Simulation summary

[HSE06] Co3Ge [Fm-3m, cubic]: density of states N(E) averaged over approximately EF ± 0.2 eV = 0.384 states/eV per atom, spin polarization around the Fermi energy = -35.54 %, largest local magnetic moment (spin contribution) = 1.938 Bohr magnetons
[r²SCAN] IrMn4Ta5 [P4/mmm, tetragonal], [110] axis strained uniaxially by +2.4% (remark: doubtful: the average over energy may be far from the value at the Fermi level itself, and can even change the other way): density of states N(E) averaged over approximately EF ± 0.2 eV = 0.562 states/eV per atom
[r²SCAN] InHfSc2 [P4/mmm, tetragonal]: density of states N(E) averaged over approximately EF ± 0.2 eV = 0.881 states/eV per atom, average vF = 3.433 10⁵ m/s, isotropic shear modulus μ (Hill approximation) = 46.20 GPa, VRH-averaged elastic modulus E = 115.8 GPa, elastic constant C11 = 142.7 GPa, elastic constant C12 = 26.30 GPa
[PBEsol] ZnAg2Ti4Mg [R-3m, rhombohedral]: density of states N(E) averaged over approximately EF ± 0.2 eV = 0.959 states/eV per atom, spin polarization around the Fermi energy = -24.44 %, elastic constant C11 = 187.1 GPa, elastic constant C12 = 94.47 GPa, elastic constant C13 = 51.67 GPa, elastic constant C33 = 214.1 GPa
[WC] Ta4FeIr3 [I4/mmm]: density of states N(E) averaged over approximately EF ± 0.2 eV = 0.881 states/eV per atom
[PBEsol] NbNi [Pmma], -1.2% uniaxial strain along [001]: density of states N(E) averaged over approximately EF ± 0.2 eV = 1.105 states/eV per atom, average vF = 3.009 10⁵ m/s, strain energy per atom = 1.292 meV atom⁻¹, applied uniaxial stress (σ > 0 for tension) = -2.481 GPa
[PBEsol] Al3Pd2Hf3 [P-62m, hexagonal], [1-100] axis strained uniaxially by -3%: density of states N(E) averaged over approximately EF ± 0.2 eV = 0.564 states/eV per atom, strain energy per atom = 4.722 meV atom⁻¹, applied uniaxial stress (σ > 0 for tension) = -2.833 GPa
[PBEsol] Co7W [Fm-3m, cubic]: density of states N(E) averaged over approximately EF ± 0.2 eV = 0.922 states/eV per atom, spin polarization around the Fermi energy = -63.48 %, largest local magnetic moment (spin contribution) = 2.021 Bohr magnetons
[MS-PBEl] rock-salt NbC [Fm-3m, cubic], +1.6% biaxial strain in (110), no Poisson relaxation: density of states N(E) averaged over approximately EF ± 0.2 eV = 0.365 states/eV per atom, average vF = 8.134 10⁵ m/s, strain energy per atom = 12.54 meV atom⁻¹, average in-plane normal stress (+ tensile, − compressive) = 11.13 GPa
[rVV10] Cr3Ta5 [P4/mmm, tetragonal]: density of states N(E) averaged over approximately EF ± 0.2 eV = 1.167 states/eV per atom
[optB88-vdW] Co2RuFeY4 [Pm, monoclinic]: density of states N(E) averaged over approximately EF ± 0.2 eV = 0.986 states/eV per atom, spin polarization around the Fermi energy = -31.66 %, largest local magnetic moment (spin contribution) = 1.299 Bohr magnetons
[TM] Ni5Nb [F-43m, cubic]: density of states N(E) averaged over approximately EF ± 0.2 eV = 0.743 states/eV per atom
[PBEsol] Pt2WTiSi4 [P2/m, monoclinic]: density of states N(E) averaged over approximately EF ± 0.2 eV = 0.397 states/eV per atom
[r²SCAN] Co2CuIn2 [I4/mmm], -2.4% uniaxial strain along [100]: density of states N(E) averaged over approximately EF ± 0.2 eV = 0.638 states/eV per atom, spin polarization around the Fermi energy = -65.68 %, largest local magnetic moment (spin contribution) = 1.767 Bohr magnetons
[PBEsol] SnAu2Sb [P4/mmm, tetragonal], [110] axis strained uniaxially by +0.8%: density of states N(E) averaged over approximately EF ± 0.2 eV = 0.441 states/eV per atom, average vF = 11.43 10⁵ m/s, strain energy per atom = 0.826 meV atom⁻¹, applied uniaxial stress (σ > 0 for tension) = 1.384 GPa
[r2SCAN+D3(BJ)] IrCrTe [Cmcm, orthorhombic]: density of states N(E) averaged over approximately EF ± 0.2 eV = 0.353 states/eV per atom